We ran r2SCAN on Ba3 Ga2 Pt2 in Immm, No. 71 and found that its absorption cross section per particle volume (C$_{abs}$/V) for a small sphere immersed in water, 400 to 700 nm is 23 μm²/μm³ and its absorption cross section per particle volume (C$_{abs}$/V) for a small sphere immersed in water, 700 to 1350 nm is 7.0 μm²/μm³.
We ran r2SCAN + spin-orbit coupling on Al1 Bi1 Ca1 O4 in Cmcm, No. 63 and found that its spin-orbit-induced spin splitting in the valence band is 0.00 meV, its valence-band spin-splitting strength α$_{v}$ is 0.00 eV Å, its magnitude of the conduction-band spin splitting is 0.00 meV and its spin-splitting coefficient α for conduction electrons is 0.00 eV Å.